First-principles data

compound	symmetry	functional	lattice constant a [angstrom]	unit cell dimension c [angstrom]
CHfNW	P3m1, trigonal	r²SCAN	2.987	5.784